Al at the Σ17 (410)[001] symmetric tilt grain boundary in fcc Cu, 1.26 at/nm² of solute; GGA-PBEsol (remark: the same calculation in r2SCAN missed its lab check); ΔE_seg of the lowest-energy segregation site vs. the most stable bulk Cu site (negative = favourable) -0.23 eV